Simulation summary

(101) face of α-cristobalite (SiO₂) bearing 4.9 NH₂ groups per square nanometer, reaction Ru(tmm)(CO)3 → Ru(tmm)(CO)2* + CO (Ru(tmm)(CO)3 = tricarbonyl(trimethylenemethane)ruthenium), 1.63 nm² periodic slab model by r²SCAN+rVV10 (remark: the slab has a lower form; the surface is metastable, as it has a lower form) => d_TS(Ru–N) of the bond formed in the reaction 2.81 angstrom, Ru–C separation at the saddle point for the bond that breaks 2.60 angstrom, lower bound on the imaginary frequency of the transition state 137 cm-1, ZPE contribution to the energy of the transition state measured from the separated reactants -0.03 eV